Calculations on an O atom (bonded to 1 In and 2 Ga at 1.83 to 2.15 Å) in amorphous In-Ga oxide (In:Ga = 1:5) (defect-free, quenched sample 6) with HSE06 on r2SCAN geometries (remark: such values missed their lab check; a learned potential made the glass) yield an electric quadrupole coupling constant C_Q of the O-17 nucleus of 5.53 MHz.

With r²SCAN, we obtain for an O atom (bonded to 2 In and 2 Zn; 3.14 Å from the defect) at an O vacancy holding one H (charge -1; as H on metal; the missing O was bonded to 1 In and 3 Zn; nearest metals Zn at 1.9 Å, Zn at 2.1 Å, In at 2.3 Å, Zn at 2.4 Å and Zn at 2.8 Å) in In-Zn-O in the amorphous phase (In:Zn at. ratio 1:2) (remark: such values missed their lab check; a learned potential made the glass; it may ionize in a larger cell; metals trap two of the electrons, and in HSE06 such forms are almost never as stable as charge +1) an electric quadrupole coupling constant C_Q of the O-17 nucleus of 2.42 MHz and a quadrupole asymmetry parameter η of 0.20.